First-principles data

| compound | system | functional | remark | net Bader charge of the iridium atom in the ground state [e] | Ir Bader charge (core-hole state, incl. hole charge) [e] |
|---|---|---|---|---|---|
| bare Ir(111) | surface Ir atom (bonded to 9 Ir, and to Sn of the adsorbate; 0.1 Å above the adsorbate-free surface's top heavy atom) beside reacted SnCl4 (split into Cl3Sn (on Ir) and Cl (on Ir)), coverage 0.98 per nm² | r2SCAN on r2SCAN+rVV10 geometries | other products may be lower | -0.31 | -0.44 |